DFT results

Within RPBE, P interstitial migration in cobalt (Co) (P6₃/mmc) (ferromagnetic) (remark: not checked against measurements) is found to have a migration barrier for diffusion within the (001) plane (without zero-point energy) of 0.34 eV and a migration barrier for diffusion within the (001) plane (with zero-point energy) of 0.32 eV. Cl interstitial migration in titanium diboride (TiB₂) (P6/mmm) was studied in RPBE on rescaled r2SCAN geometries (remark: not checked against measurements; one hop wasn't confirmed by a DFT saddle, so a barrier may be higher), where its migration barrier for diffusion within the (001) plane (without zero-point energy) equals 1.11 eV and its migration barrier for diffusion within the (001) plane (with zero-point energy from r2SCAN) equals 1.07 eV.